{"compound": "Au2InSb", "space_group": "P21/m", "method": "r2SCAN", "calculated bandgap [eV]": 0.00}
{"compound": "B4BiAsSb2", "space_group": "Amm2", "system": "biaxial ε∥ = -0.8%, (001) plane", "method": "B3PW91", "calculated lowest direct band-gap energy E_dir [eV]": 1.659, "median energy of optical excitations [eV]": 5.986}